Computed values

compound & space group & theory & remark & energy of mixing from BaHfAs2 and BaHfP2 in the R-3m structure [meV/atom] \\
\hline
As2Ba3Hf3P4 & P-1, no. 2 & MS0 & doubtful: it includes the strain energy of another functional's geometry & 2.138 \\